First-principles data

amorphous 1:3:2 indium-gallium-zinc oxide, interstitial H (charge 0; as H on metal; nearest metals Zn at 1.6 Å, In at 2.2 Å, Ga at 2.5 Å, Ga at 3.1 Å and Ga at 3.2 Å); HSE06 (remark: not checked against measurements; a learned potential made the glass; the structure isn't a minimum in HSE06); −U/2 with U = E(q+1) + E(q−1) − 2E(q), positive if this form is never stable, counting only the hydride at -1 3.16 eV
gallium zinc oxide (amorphous, 2 Ga per 1 Zn), O vacancy with one H 3.0 Å away (charge 0; as H on metal; the missing O was bonded to 2 Ga and 2 Zn; the metals nearest to the vacant site are Ga at 1.9 Å, Zn at 2.1 Å, Ga at 2.1 Å, Zn at 3.2 Å and Ga at 3.2 Å); HSE06 (remark: not checked against measurements; a learned potential made the glass); excess energy over the mean of the next higher and next lower charge states (positive means never the ground state) 1.34 eV
amorphous-phase InGaZnO4, O vacancy holding one H (charge 0; as H on metal; the missing O was bonded to 1 Ga and 2 Zn; nearest metals Zn at 1.8 Å, Ga at 1.9 Å, Zn at 2.0 Å, Zn at 2.7 Å and Zn at 3.3 Å); HSE06 (remark: not checked against measurements; a learned potential made the glass; it may ionize in a larger cell); excess energy over the mean of the next higher and next lower charge states (positive means never the ground state) 0.77 eV
amorphous 1:4:1 indium-gallium-zinc oxide, O vacancy (charge +1; the missing O was bonded to 2 Ga and 1 Zn; nearest metals Ga at 1.7 Å, Ga at 2.5 Å, Zn at 2.6 Å, Ga at 2.9 Å and Ga at 3.5 Å); HSE06 (remark: not checked against measurements; a learned potential made the glass; it may ionize in a larger cell); excess energy over the mean of the next higher and next lower charge states (positive means never the ground state) 0.51 eV
amorphous 1:3:6 indium-gallium-zinc oxide, interstitial H (charge 0; as H on metal; nearest metals Zn at 1.8 Å, Zn at 1.8 Å, Ga at 2.9 Å, Ga at 2.9 Å and Zn at 3.2 Å); HSE06 (remark: not checked against measurements; a learned potential made the glass; the structure isn't a minimum in HSE06); −U/2 with U = E(q+1) + E(q−1) − 2E(q), positive if this form is never stable, counting only the hydride at -1 1.97 eV
indium gallium oxide (amorphous, 1 In per 5 Ga), O vacancy (charge +1; the missing O was bonded to 3 Ga; nearest metals Ga at 1.7 Å, Ga at 1.8 Å, Ga at 2.3 Å, Ga at 2.7 Å and Ga at 3.4 Å); HSE06 (remark: not checked against measurements; a learned potential made the glass; the structure isn't a minimum in HSE06); excess energy over the mean of the next higher and next lower charge states (positive means never the ground state) 1.89 eV